Computed values

MACE-MPA-0 (machine-learned potential) predicts that ThTlTe2Br (space group P2_1/m) has an enthalpy of formation of -1.17 eV per atom.

PBEsol+DMFT gives a Cd substitutional on Nb (CdNb) in L21 NbCo2Al (1 in 8) a highest long-lived on-site d-electron moment in the paramagnetic (PM) phase of 0.582 μB and a largest instantaneous d-shell moment m_inst of 1.706 μB.

MS-PBEl gives a Fe substitutional on Ni (FeNi) in Rb2NiF4 (space group I4/mmm) (1 in 4) a total magnetization of the cell of 2 μB and a maximum site-projected spin moment of 3.647 μB.

DFT-r2SCAN gives a Hg substitutional on Ga (HgGa) (next to 3 Pd, 2 Pt and 6 Ti) in Ti2PtPdGa2 (space group P-6m2) (12.5% Hg) a unit-cell parameter a of 4.419 Å, a c lattice constant of 5.449 Å, a mean dopant–neighbour distance over the 11 closest atoms of 2.819 Å and a change in average atomic volume of 1.320 %.

DFT-PBEsol predicts that a neutral Cd vacancy (VCd) (site 2 of 4) in Cd4S3Te (space group Pm) (32-atom cell) (remark: doubtful) has a total magnetization of the cell of 0.107 μB and a maximum site-projected spin moment of 0.014 μB.

DFT-PBEsol gives a (001) film of ZrTa8Nb2 (about 7 Å thick (on the ordered crystal's own axes), with Hf for the outermost Ta) a density of electronic states g(E) within roughly 0.2 eV on either side of the Fermi level of 1.231 states/eV per atom.

DFT-PBEsol predicts that a Mg substitutional on Al (MgAl) in InGa3Al2N6 (space group C222) (1 in 4) has a computed widest band gap in the vicinity of the Fermi level of 1.723 eV and a computed E_LUMO − E_HOMO of 0.000 eV.

DFT-HSE06 gives InGa2BAs4 (space group R3m) a density of electronic states g(E) within roughly 0.4 eV on either side of the Fermi level of 0.026 states/eV per atom.

DFT-PBEsol gives a neutral H interstitial in Cs2CuMnCl6 (space group I4/mmm) (30-atom cell) a total magnetization of the cell of 13 μB and a maximum site-projected spin moment of 4.131 μB.

SevenNet-0 (machine-learned potential) gives a neutral Na vacancy (VNa) in CsNaC2 (space group Pbcm) (32-atom cell, from the pure elements) an E_f of 1.25 eV.

SevenNet-l3i5 (machine-learned potential) gives HfZr2Ti2N5 (space group I4mm) a Voigt–Reuss–Hill shear modulus of 129.4 GPa, a polycrystalline Young's modulus (Hill) of 332.1 GPa, an elastic tensor component C11 of 426.5 GPa, an elastic tensor component C12 of 208.2 GPa, an elastic tensor component C13 of 138.8 GPa and an elastic tensor component C33 of 471.6 GPa.

PET-OMat-S (machine-learned potential) predicts that Hf substituting for Zr in ZrF4 (space group I41/amd) (1 in 8) has a substitution energy of -0.33 eV.

DFT-HSE06 gives Hf substituting for Y (8-fold site) in Y3SbO7 (space group Cmcm) (1 in 12) (remark: doubtful: two programs disagree under PBEsol) a total magnetization of the cell of 1 μB.

DFT-r2SCAN predicts that a P substitutional on As (PAs) (site 3 of 4) in In2GaAs2Sb (space group Pmm2) (1 in 8) has a unit-cell parameter a of 4.297 Å, a unit cell dimension b of 4.313 Å, a c lattice constant of 18.37 Å, a mean dopant–neighbour distance over the 4 closest atoms of 2.579 Å and a change in average atomic volume of -0.858 %.

DFT-r2SCAN predicts that the Hf4CoP (1 0 1) surface (space group P4/mcc) (4.0 Å film) has a density of electronic states g(E) within roughly 0.2 eV on either side of the Fermi level of 0.831 states/eV per atom.

DFT-r2SCAN gives neutral N at an interstitial site (N_i) in NbAu2Zn3 (space group P4/mmm) (24-atom cell, from the pure elements) an E_f of -0.52 eV.